First-principles data

| compound | symmetry | system | method | remark | effective mass of electrons [m0] |
|---|---|---|---|---|---|
| H2CdSiO4 | Pm | - | GGA-PBE | - | 0.33 |
| Ba4HfZrTi2O12 | I4/mmm | +1% biaxial strain parallel to (001), zero out-of-plane strain | GGA-PBEsol | - | 0.62 |
| Y2HfTiO7 | Cm | - | GGA-PBE | doubtful | 3.86 |
| GaTe | - | ultrathin sheet | r²SCAN+rVV10 | doubtful: the result may have an error that comes from the set-up or the analysis | 0.27 |